{"compound": "TiSiPo", "space_group": "P4/nmm", "method": "r²SCAN+rVV10", "theoretical density [g cm⁻³]": 7.29, "E_compound − E_competing phases [meV atom⁻¹]": 37, "E_coh [eV per atom]": 4.58, "DOS at the Fermi level [per eV per atom]": 0.33}
{"compound": "MgPd2In2", "space_group": "P-3m1", "method": "r²SCAN+rVV10", "theoretical density [g cm⁻³]": 8.13, "E_compound − E_competing phases [meV atom⁻¹]": -15, "E_coh [eV per atom]": 3.81, "DOS at the Fermi level [per eV per atom]": 0.32}
{"compound": "KLaSn2O6", "space_group": "Pmn21", "method": "DFT (r2SCAN)", "theoretical density [g cm⁻³]": 6.39, "E_compound − E_competing phases [meV atom⁻¹]": 35, "E_coh [eV per atom]": 5.18}
{"compound": "V2O5 (vanadium pentoxide)", "space_group": "Imm2", "method": "DFT (r2SCAN)", "theoretical density [g cm⁻³]": 3.37, "E_compound − E_competing phases [meV atom⁻¹]": 9, "E_coh [eV per atom]": 5.83, "lab value": "V2O5 (Pmmn): density = 3.357 g/cm³, cohesive energy = 5.56 eV per atom"}
{"compound": "ZnP4O11 (zinc ultraphosphate)", "space_group": "P21/c", "method": "DFT (r2SCAN)", "theoretical density [g cm⁻³]": 2.93, "E_compound − E_competing phases [meV atom⁻¹]": -6, "E_coh [eV per atom]": 5.07}
{"compound": "Zr2B2S", "space_group": "P-6m2", "method": "r²SCAN+rVV10", "theoretical density [g cm⁻³]": 6.00, "E_compound − E_competing phases [meV atom⁻¹]": 26, "E_coh [eV per atom]": 6.92, "DOS at the Fermi level [per eV per atom]": 0.13}
{"compound": "SrGa2AsH2", "space_group": "Cm", "method": "DFT (r2SCAN)", "theoretical density [g cm⁻³]": 4.45, "E_compound − E_competing phases [meV atom⁻¹]": 42, "E_coh [eV per atom]": 3.00}
{"compound": "Ca2H3Br", "space_group": "P-3m1", "method": "r²SCAN+rVV10", "theoretical density [g cm⁻³]": 3.06, "E_compound − E_competing phases [meV atom⁻¹]": 9, "E_coh [eV per atom]": 3.27}